First-principles data

| Formula | System | Theory | Remark | Result |
|---|---|---|---|---|
| Cr at the Σ19 (116)[1-10] symmetric tilt grain boundary in bcc Mo | substituting for Mo 0.9 Å from the boundary plane, one solute atom per 0.61 nm² | DFT-r2SCAN | this method missed its lab check | solute segregation energy, referenced to a substitutional site in bulk Mo (negative values favour segregation) -0.74 eV |
| Na at the coincidence interface of Mo(001) with TiN(001) | one solute atom per 0.79 nm², matched at 8:9 surface cells, rotated by 45°, TiN strained by -0.7% and -0.7% | DFT-PBEsol | not checked against measurements; an idealized interface, with no sites tried inside the TiN | energy change on moving the solute from a substitutional site in bulk Mo to the most stable segregation site -1.67 eV |